Computed values

## Hf2Zr2Se7Te in Pm, +1.5% uniaxial strain along [100]
r²SCAN results
remark: doubtful: the gap is so narrow that the bands may be crossed or inverted
calculated min. direct gap: 0.129 eV

## C4H4I2ZnN2 in Imma, orthorhombic, P = 1.5 GPa
rVV10 results
calculated min. direct gap: 1.432 eV

## CsZnAlP2 in C2/m, monoclinic
HSE06 results
calculated min. direct gap: 2.207 eV

## TiSiC2 in P63mc, +2.4% shear strain between [0001] and [11-20]
LDA results
calculated min. direct gap: 0.964 eV